Computed values

* MgHgS2 [I-42d, #122], As(S), 1 in 16: DFT (r2SCAN) computed E_LUMO − E_HOMO 0.000 eV
* LiCoC4O4 [P-43m, #215], B(C), 6.25% B: hybrid DFT (HSE06) computed E_LUMO − E_HOMO 2.352 eV, total spin moment ms of the cell 1 Bohr magnetons, highest spin moment of any atom 0.601 Bohr magnetons
* LaRhC2 [P41, #76], V(Rh)[0], 32-atom cell: hybrid DFT (HSE06) computed E_LUMO − E_HOMO 0.000 eV
* CoTeMoO6, sheet: DFT (PBEsol) computed E_LUMO − E_HOMO 0.231 eV
* RaCdSbF [P4/nmm, #129], Cd(Sb)[0], 32-atom cell: DFT (r2SCAN) computed E_LUMO − E_HOMO 0.000 eV
* La5Ru3Al2 [I213, #199], Al(i)[0], 40-atom cell: DFT (r2SCAN) computed E_LUMO − E_HOMO 0.000 eV
* MnTiF6 [R-3], neutral F vacancy, 32-atom cell: DD-r2SCANH computed E_LUMO − E_HOMO 2.568 eV, total spin moment ms of the cell 21 Bohr magnetons, highest spin moment of any atom 4.483 Bohr magnetons
* orthorhombic magnesium metasilicate perovskite, C(O) (4-fold site), 1 in 24: vdW-DF2 computed E_LUMO − E_HOMO 1.326 eV
* InGa4NAs4 [Cm, #8], V(As)[0] (site 4 of 4), 30-atom cell: hybrid DFT (HSE06) (remark: doubtful: the moment doesn't fit the electron count, so bands are partly filled on this k-mesh) computed E_LUMO − E_HOMO 0.000 eV, total spin moment ms of the cell 0.750 Bohr magnetons, highest spin moment of any atom 0.045 Bohr magnetons
* chalcopyrite copper aluminum diselenide, Pd(Cu), 1 in 16: vdW-DF-C09 computed E_LUMO − E_HOMO 0.095 eV
* Sn2Pt2SSe7 [P1], neutral Se-on-Pt antisite (next to 6 Se), 36-atom cell: rVV10 computed E_LUMO − E_HOMO 0.046 eV
* Hf3Sn2S3Se7 [P3m1, #156], Cl(S) (site 2 of 3), 1 in 9: rVV10 computed E_LUMO − E_HOMO 0.000 eV
* β-lead dioxide, Br(O), 1 in 16: hybrid DFT (HSE06) computed E_LUMO − E_HOMO 0.000 eV
* SiO2 [Ibam], Ir substituting for Si (site 1 of 2), 16.7% Ir: DFT (PBEsol) computed E_LUMO − E_HOMO 0.404 eV
* ZrMo2O8 [P-3m1], Zn substituting for Mo, 16.7% Zn: DD-RSH-CAM computed E_LUMO − E_HOMO 0.000 eV, total spin moment ms of the cell 4 Bohr magnetons, highest spin moment of any atom 1.912 Bohr magnetons
* In2GaAs3 [Pm, #6], C(As) (site 3 of 6), 1 in 12: OFR2 computed E_LUMO − E_HOMO 0.000 eV
* wurtzite InP [P63mc], Ir substituting for In, 1 in 18: mTASK computed E_LUMO − E_HOMO 0.000 eV
* In6GaAs2Sb5 [R3m, #160], Al(In) (site 4 of 6), 16.7% Al: hybrid DFT (HSE06) computed E_LUMO − E_HOMO 0.000 eV
* CuHg2InS4 [Pmn21]: DFT (r2SCAN) computed E_LUMO − E_HOMO 0.000 eV
* CsCl2 [P-1, #2], V(Cl)[0] (1-fold site), 30-atom cell: hybrid DFT (HSE06) computed E_LUMO − E_HOMO 2.490 eV, total spin moment ms of the cell 1 Bohr magnetons, highest spin moment of any atom 0.414 Bohr magnetons
* In2NAs [P1, #1], F(i)[0], 24-atom cell: hybrid DFT (HSE06) computed E_LUMO − E_HOMO 0.000 eV
* Bi3InTe6 [Cm, #8]: DFT (LDA) computed E_LUMO − E_HOMO 0.131 eV
* In3Al3P5As [P1, #1], As(In)[0] (site 1 of 3), 24-atom cell: DFT (LDA) computed E_LUMO − E_HOMO 0.130 eV
* In6P5Sb [P3m1], neutral P vacancy (site 3 of 5), 36-atom cell: DFT (PBEsol) computed E_LUMO − E_HOMO 0.000 eV
* Ru3Te8 [R-3, #148], V(Te)[0] (4-fold site), 33-atom cell: DFT (PBEsol) computed E_LUMO − E_HOMO 0.000 eV
* Cu2HgSiSSe3 [Cm, #8], In(Hg), 20% In: DFT (PBEsol) computed E_LUMO − E_HOMO 0.000 eV
* Hg6SSe2Te3 [P1, #1]: hybrid DFT (HSE06) computed E_LUMO − E_HOMO 0.000 eV
* TlAsTe2 [R3m, #160]: DFT (LDA) computed E_LUMO − E_HOMO 0.000 eV
* 2H delafossite copper aluminum oxide, Rh(Cu), 25% Rh: OFR2 computed E_LUMO − E_HOMO 0.000 eV
* CaSnAs2O8 [C2/m], neutral Ca vacancy, 48-atom cell: HISS computed E_LUMO − E_HOMO 3.173 eV, total spin moment ms of the cell 2 Bohr magnetons, highest spin moment of any atom 0.778 Bohr magnetons
* FeCuO3 [R-3, #148], Cu(Fe)[0], 40-atom cell: r2SCAN+rVV10 (remark: not the ground state) computed E_LUMO − E_HOMO 0.000 eV
* BaSr3S4 [P4/mmm, #123], V(Sr)[0] (site 2 of 2), 32-atom cell: RS-DDH computed E_LUMO − E_HOMO 0.000 eV, total spin moment ms of the cell 2 Bohr magnetons, highest spin moment of any atom 0.457 Bohr magnetons